Computed values

Within GGA-PBEsol, cubic TaKO3 is found to have a Poisson's ratio (Hill average) of 0.239, a longitudinal speed of sound in a polycrystal of 7.325 km/s, a transverse speed of sound in a polycrystal of 4.290 km/s and an elastic Debye temperature of 606.9 K. As measured, it has a Poisson's ratio of 0.27 and a Debye temperature of 594 K (cubic perovskite, from elastic constants).
CuAu-ordered Ga0.5Al0.5As (P-4m2) (under uniaxial strain of -3.6% in the [001] direction) was studied in SevenNet-l3i5 (machine-learned potential), where its energy relative to the unstrained cell equals 4.851 meV/atom and its uniaxial stress, positive in tension equals -1.726 GPa.